Simulation summary

Q: What does DFT (r2SCAN) give for Rb2InBiIBr5 [P1]?
A: The effective mass of electrons is 0.34 m₀.